First-principles data

| compound | space group | system | measured | functional | remark | result |
|---|---|---|---|---|---|---|
| ferroelectric lithium metatantalate | R3c, No. 161 | (11-20) surface plane, film 10.4 angstroms in thickness | - | SevenNet-l3i5 (machine-learned potential) | - | surface energy σ 1.12 J/m^2 |
| Nb2CN | P3m1, No. 156 | neutral N-on-C antisite (NC), simulation box of 36 atoms | - | PBEsol | - | average outward movement of the atoms coordinating the defect site -0.028 Å; maximum change in position of a host atom 0.068 Å |
| C54 TiSi2 | Fddd | (010) surface, 8.3 Å film | - | PBE | - | density of states within about 0.2 eV of the Fermi energy 0.541 states/eV per atom |
| AgInSe2 (AISe) | P4/nmm, No. 129 | (100) surface plane, film 5.9 angstroms in thickness | - | r2SCAN | - | surface energy σ 0.58 J/m^2 |
| Ga6TeSe5 | - | 2D sheet | - | PBEsol | doubtful | ionization energy 5.69 eV |
| defect stannite zinc gallium sulfide | - | (101) surface plane, film 4.7 angstroms in thickness | - | MACE-MPA-0 (machine-learned potential) | - | surface energy σ 0.45 J/m^2 |
| ordered Cd0.5Hg0.5Br2 | C2/m, No. 12 | 2D sheet, thickness of 2 layers | - | PBEsol+D3(BJ) | - | ionization energy 7.09 eV |
| Ge2SbAlTe5 | P3m1, No. 156 | Sn at the Al position (SnAl), on 1 of 4 sublattice sites | - | MACE-MPA-0 (machine-learned potential) | doubtful: it includes the strain energy of another functional's geometry | substitution energy 0.34 eV |
| MnP-type molybdenum monoarsenide | - | - | - | PBEsol | - | theoretical energy gap 0.00 eV |
| Sn2CGe | Pmn21, No. 31 | (100) surface plane, film 5.8 angstroms in thickness | - | PBEsol | - | work function Φ 4.42 eV |
| HfNb3C4 | R-3m, No. 166 | Y at the Hf position (YHf), on 1 of 4 sublattice sites | - | r2SCAN | - | density of states within about 0.4 eV of the Fermi energy 0.315 states/eV per atom |
| KCaCO3F | P-6m2, No. 187 | (11-20) surface plane, film 10.3 angstroms in thickness | - | PBE | - | surface energy σ 0.41 J/m^2 |
| MgHg2Zn3O6 | C2, No. 5 | (100) surface plane, film 10.1 angstroms in thickness | - | PBEsol | - | theoretical energy gap 0.75 eV |
| HfSnO4 | P21/m | (001) surface, 13.6 Å film | - | HSE06@PBE | - | theoretical energy gap 3.85 eV |
| PbCdSeTe | R3m, No. 160 | - | - | PBE | doubtful: the gap is so narrow that the bands may be crossed or inverted | theoretical energy gap 0.13 eV |
| antifluorite dirhodium phosphide | - | neutral P-on-Rh antisite (PRh), 24-site supercell, μ_Rh at the Rh-rich limit | - | LDA | doubtful: it includes the strain energy of another functional's geometry | ΔEf 4.50 eV |
| beta-gallium monosulfide | - | 2D sheet, thickness of 4 layers | GaS (P63/mmc): ionisation energy = 6.5 eV | HSE06 | - | ionization energy 6.26 eV |
| MoSi3C4 | Cm | neutral C-on-Si antisite (site 5 of 6), 32-atom cell, from the pure elements | - | LDA | doubtful: it includes the strain energy of another functional's geometry | ΔEf 4.77 eV |
| GeSSe | - | neutral Ge-site vacancy (VGe) in a sheet, simulation box of 48 atoms | - | PBE | doubtful | work function Φ 5.61 eV |
| MnNiSeTe | P3m1, No. 156 | (11-20) surface plane, film 7.8 angstroms in thickness | - | PBE | doubtful | surface energy σ 0.17 J/m^2 |
| MgCu4Sn | F-43m | Pd substituting for Cu, 1 in 16 | - | PBE | doubtful: it includes the strain energy of another functional's geometry | substitution energy -0.42 eV |
| covellite CuS | P63/mmc | Sb substituting for Cu (3-fold site), 16.7% Sb | - | MS2 | doubtful: the cell's symmetry or starting geometry may have kept it from a lower structure | density of states within about 0.4 eV of the Fermi energy 0.462 states/eV per atom |
| HgTeWO6 | P-421m, No. 113 | - | - | PBE | without LO-TO splitting | highest optical phonon frequency at Γ 947 cm-1 |
| ordered Cd0.5Hg0.5Te | - | (11-20)-oriented film, ~9 Å thick ({110} of the parent cubic lattice), outermost Te replaced by Se | - | HSE06 | - | conduction band minimum below the vacuum level 4.36 eV |